Simulation summary

Formula & System & Functional & Remark & Thermochemical threshold energy at 0 K [eV] \\
\hline
the gas-phase dissociative electron attachment e⁻ + GaH3 → GaH2 + H⁻ & - & r2SCAN-D4//ωB97X-D3(BJ) & not checked against measurements & 2.63 \\
the gas-phase ion-pair formation e⁻ + SnMeCl2 → SnCl2⁻ + CH3⁺ + e⁻ & - & ωB97M-V//ωB97X-D3(BJ) & not checked against measurements & 9.11 \\
gas-phase dissociative electron attachment e⁻ + Ta(OMe) → Ta + OCH3⁻ & - & B2GP-PLYP-D3(BJ)//ωB97X-D3(BJ) & not checked against measurements; includes a large, rough spin-orbit shift; spin-contaminated; an atom's spin-orbit lowering may be too small & 2.86 \\
gas-phase ion-pair formation e⁻ + CoMe(CO)4 → Co(CO)4⁺ + CH3⁻ + e⁻ & - & B2GP-PLYP-D3(BJ)//ωB97X-D3(BJ) & not checked against measurements; the double hybrid and the other functionals disagree; a ground state's spin is unsure & 10.57 \\
gas-phase electron-impact dissociative ionization C$_{3}$F$_{6}$ + e⁻ → CF$_{3}$CCF$_{2}$⁺ (rearranged) + F + 2e⁻ & parent molecule: hexafluoropropene & ωB97M-V//ωB97X-D3(BJ) & - & 12.78 \\
dissociative electron attachment to gas-phase SnH$_{2}$(SiH$_{3}$) yielding H⁻ and SnH(SiH$_{3}$) & - & ωB97M-V//ωB97X-D3(BJ) & not checked against measurements & 1.38 \\
the gas-phase dissociative ionization e⁻ + WO2(OH)2 → WO2(OH)⁺ + OH + 2 e⁻ & - & PBE0-D3(BJ)//ωB97X-D3(BJ) & not checked against measurements & 14.16 \\
gas-phase ion-pair formation e⁻ + SnMe3(OSiH3) → SnMe2(OSiH3)⁺ + CH3⁻ + e⁻ & - & PBE0-D3(BJ)//ωB97X-D3(BJ) & not checked against measurements & 9.63 \\
gas-phase dissociative ionization e⁻ + GeH2(tBu) → GeH2 + tBu⁺ + 2 e⁻ & - & ωB97M-V//ωB97X-D3(BJ) & not checked against measurements & 8.34 \\
gas-phase dissociative electron attachment e⁻ + BMe2(NEtMe) → BMe2 + NEtMe⁻ & - & ωB97M-V//ωB97X-D3(BJ) & not checked against measurements & 4.72 \\
gas-phase dissociative electron attachment e⁻ + AlH2Me → AlHMe⁻ + H & - & CCSD(T)//ωB97X-D3(BJ) & not checked against measurements & 2.62 \\
Ir(CO)$_{3}$⁺ formation from gas-phase IrH(CO)$_{3}$ (e⁻ + IrH(CO)$_{3}$ → Ir(CO)$_{3}$⁺ + H + 2e⁻) & - & r2SCAN-D4//ωB97X-D3(BJ) & not checked against measurements & 11.20 \\
gas-phase dissociative ionization e⁻ + nPrSH → C2H5⁺ + CH2SH + 2 e⁻ & parent molecule: 1-propanethiol & B2GP-PLYP-D3(BJ)//ωB97X-D3(BJ) & not checked against measurements & 11.49 \\
gas-phase dissociative ionization e⁻ + InMe(SiH3) → InMe + SiH3⁺ + 2 e⁻ & - & B2GP-PLYP-D3(BJ)//ωB97X-D3(BJ) & not checked against measurements & 9.08 \\
gas-phase dissociative ionization e⁻ + IrMe(CO)2 → IrMe(CO)⁺ + CO + 2 e⁻ & - & PBE0-D3(BJ)//ωB97X-D3(BJ) & not checked against measurements & 10.12 \\
gas-phase dissociative electron attachment e⁻ + AsH2(SMe) → AsH2⁻ + SMe & - & CCSD(T)//ωB97X-D3(BJ) & not checked against measurements & 1.19 \\
Zn(NH$_{2}$)⁻ + H dissociation channel of electron attachment to an isolated ZnH(NH$_{2}$) molecule & - & CCSD(T)//ωB97X-D3(BJ) & not checked against measurements & 2.27 \\
EI fragmentation SnH$_{2}$(NH$_{2}$)$_{2}$ + e⁻ → [NH$_{2}$]⁺ + SnH$_{2}$(NH$_{2}$) + 2e⁻ (gas phase) & - & ωB97M-V//ωB97X-D3(BJ) & not checked against measurements & 14.23 \\
gas-phase electron-impact dissociative ionization e + SiCl$_{3}$(NSi$_{2}$H$_{6}$) → SiCl$_{3}$⁺ + NSi$_{2}$H$_{6}$ + 2e & - & PBE0-D3(BJ)//ωB97X-D3(BJ) & not checked against measurements & 12.70 \\
NH$_{2}$⁻ formation from gaseous MoCl$_{2}$(NH$_{2}$) by electron-induced ion-pair dissociation, leaving MoCl$_{2}$⁺ & - & CCSD(T)//ωB97X-D3(BJ) & not checked against measurements & 11.59 \\
the gas-phase dissociative ionization e⁻ + MoCl(CO)4 → MoCl(CO)3 + CO⁺ + 2 e⁻ & - & r2SCAN-D4//ωB97X-D3(BJ) & not checked against measurements & 15.00 \\
fragmentation of an isolated Ni(CO)(PH$_{3}$) molecule into Ni(PH$_{3}$)⁻ and CO upon electron attachment & - & CCSD(T)//ωB97X-D3(BJ) & not checked against measurements; some of this molecule's thresholds have a large triples correction & 2.20 \\
gas-phase dissociative ionization e⁻ + HfCl4(SMe2) → HfCl3(SMe2) + Cl⁺ + 2 e⁻ & - & PBE0-D3(BJ)//ωB97X-D3(BJ) & not checked against measurements & 18.04 \\
process SiFBrI(g) + e⁻ → SiBrI(g) + F⁺(g) + 2e⁻ & - & CCSD(T)//ωB97X-D3(BJ) & not checked against measurements & 21.99 \\